Calculated properties

| Formula | System | Theory | Remark | net areal density of Al atoms added per cycle at 100 °C [atoms/nm²] | net areal density of Ni atoms added per cycle at 100 °C [atoms/nm²] |
|---|---|---|---|---|---|
| thermal ALD of NiAl on Al-terminated NiAl(100) from NiCp(NO), then Al(CH3)3, then H2 | doses: 10 Pa for 2 s then 100 Pa for 10 s then 100 Pa for 10 s, with 5 s purges | a mean-field microkinetic model on r2SCAN+rVV10//rev-vdW-DF2 (worse than guessing on published processes) | this model missed its lab check; growth from the precursor alone may be false; the precursor already loosens a ligand as it lands; the model has no sink for the precursor's carbon, so any that stays limits growth; saturation is unsure, as dense layers rebuild the surface; no growth of NiAl, with solid Al2O3 favoured; that may be false, as this functional puts deposition too far uphill | 0.00 | 0.00 |